First-principles data

Crystal & Symmetry & Method & Result \\
\hline
Gd2Co3Zn14 & R-3m, no. 166 & r2SCAN & field gradient Vzz (Gd) -1.13 ×10²¹ V/m²; field gradient's asymmetry (Gd) 0.48; quadrupole coupling size (Gd) 34.6 MHz; highest NQR line (Gd) 17.9 MHz; field gradient Vzz (Co) -3.54 ×10²¹ V/m²; field gradient's asymmetry (Co) 0.46 \\
Ba2BiSbS5 & Cmc21 & r2SCAN+rVV10 & field gradient Vzz (Bi) -21.5 ×10²¹ V/m²; field gradient's asymmetry (Bi) 0.10; quadrupole coupling size (Bi) 219 MHz; highest NQR line (Bi) 36.5 MHz; field gradient Vzz (Sb) -7.08 ×10²¹ V/m²; field gradient's asymmetry (Sb) 0.96 \\
Hf3FeGa3Ge2 & P-62m, no. 189 & r2SCAN & field gradient Vzz (Hf) -5.44 ×10²¹ V/m²; field gradient's asymmetry (Hf) 0.03; quadrupole coupling size (Hf) 443 MHz; highest NQR line (Hf) 95.0 MHz; field gradient Vzz (Fe) -0.45 ×10²¹ V/m²; field gradient's asymmetry (Fe) 0.86 \\
WNiRh2 & Pmmn, no. 59 & r2SCAN & field gradient Vzz (Rh) -3.36 ×10²¹ V/m²; field gradient's asymmetry (Rh) 0.08 \\
Ca2Au8Sn & C2/m, no. 12 & r2SCAN & field gradient Vzz (Ca) 2.53 ×10²¹ V/m²; field gradient's asymmetry (Ca) 0.44; quadrupole coupling size (Ca) 2.49 MHz; highest NQR line (Ca) 0.524 MHz; field gradient Vzz (Sn) -16.0 ×10²¹ V/m²; field gradient's asymmetry (Sn) 0.36 \\
Ti3RhGe2 & Immm, no. 71 & r2SCAN & field gradient Vzz (Rh) -7.89 ×10²¹ V/m²; field gradient's asymmetry (Rh) 0.25; field gradient Vzz (Ge) -4.71 ×10²¹ V/m²; field gradient's asymmetry (Ge) 0.97; quadrupole coupling size (Ge) 22.3 MHz; highest NQR line (Ge) 3.42 MHz \\
SrAgSbTe3 & P21/m, no. 11 & r2SCAN+rVV10 & field gradient Vzz (Ag) 3.28 ×10²¹ V/m²; field gradient's asymmetry (Ag) 0.06; field gradient Vzz (Sr) 2.59 ×10²¹ V/m²; field gradient's asymmetry (Sr) 0.12; quadrupole coupling size (Sr) 19.1 MHz; highest NQR line (Sr) 3.18 MHz \\
TaNb4Ni4P4 & I4/m & r2SCAN & field gradient Vzz (Ta) -8.18 ×10²¹ V/m²; field gradient's asymmetry (Ta) 0.00; quadrupole coupling size (Ta) 627 MHz; highest NQR line (Ta) 134 MHz; field gradient Vzz (Nb) -3.94 ×10²¹ V/m²; field gradient's asymmetry (Nb) 0.34 \\